Simulation summary

Rb3KPd2O4 in No. 25; DFT (r2SCAN) (remark: with a line 90% as strong at 432 cm⁻¹); wavenumber of the most intense infrared absorption band: 446 cm⁻¹